U₂V₃P (space group P6₃/mmc)
functional: r2SCAN meta-GGA
ΔHf: -0.26 eV per atom